First-principles data

[r²SCAN+rVV10] Rb5Br4Cl (space group I4/mmm, #139): average atomic basin volume of rubidium from Bader analysis = 29.6 Å³, average atomic basin volume of bromine from Bader analysis = 48.3 Å³, average atomic basin volume of chlorine from Bader analysis = 42.7 Å³
[DFT (r2SCAN)] Co5Ni6Pt (space group Cmmm): Co 3d contribution to N(E_F) in states per eV per Co atom = 0.75, Ni 3d contribution to N(E_F) in states per eV per Ni atom = 0.53, Pt 5d contribution to N(E_F) in states per eV per Pt atom = 0.43
[DFT (r2SCAN)] PtMgPr2O6 (space group P21/c, #14): ⟨q_Bader⟩(Pr) = 2.22 e, ⟨q_Bader⟩(Mg) = 1.76 e, ⟨q_Bader⟩(Pt) = 1.54 e, ⟨q_Bader⟩(O) = -1.29 e
[DFT (r2SCAN)] Fe3CaN3 (space group P21/m, #11): cell volume per atom = 11.7 Å³/atom